Simulation summary

Q: What does r²SCAN+rVV10 give for a PbBaO2(001) slab in C2/c (atoms: as cut, against: Si)?
A: The semilocal ionisation energy is 3.83 eV and the semilocal electron affinity is 1.83 eV.

Q: What does r²SCAN+rVV10 give for a NbSrO3(121) slab in Pnma?
A: The work function is 2.73 eV.

Task: estimate the r²SCAN+D4 result for Bi2Sb2Te2S in R-3m.
Answer: volume 31.6 Å³/atom

Q: What does r²SCAN+rVV10 give for ZnEu2Sr in Cmcm?
A: The largest atomic moment is 7.03 μB, the magnetisation is 1.28 T, the size of the spin polarisation at Fermi level is 66 % and the lead of parallel spins over the best other order is 21 meV per magnetic atom.

Q: What does the study of adsorption in HSE06+D4 (starting from r²SCAN+rVV10's structures) give for the (11-20) surface of RbTaCl6 in R-3?
A: The adsorption energy of CO by HSE06+D4 is -0.15 eV.

Task: estimate the r2SCAN result for chalcopyrite GaAgSe2.
Answer: bulk modulus 58 GPa
As measured, it has a bulk modulus of 54.8 GPa (chalcopyrite).

Q: What does HSEsol give for InTe in I4/mcm?
A: The density is 6.45 g/cm³ and the energy above competing phases is 71 meV/atom.
In the lab, it shows a density of 6.29 g/cm³ (tetragonal).

Q: What does HSE06 give for Ca3N2 in R-3c?
A: The theoretical least direct gap is 1.86 eV.
Measurements on Ca3N2 (α, anti-bixbyite, Ia-3) find a band gap of 1.55 eV.

Q: What does r2SCAN give for SnMn3 in Pm-3m?
A: The density is 6.94 g/cm³, the energy above competing phases is -18 meV/atom, the cohesive energy is 3.29 eV/atom and the states at Fermi level is 0.51 per eV per atom.

Q: What does rev-vdW-DF2 give for As3TeSe2 in P-3m1?
A: The net magnetic moment is 0.00 μB/atom.

Q: What does a fit to the RPA's screening (on r²SCAN's bands) give for Ge8Te7S in P-1?
A: The inverse range of the screening is 1.18 Å⁻¹.

Q: What does LDA give for a gamma-Nb4N3(100) slab in I4/mmm?
A: The surface energy is 2.03 J/m2.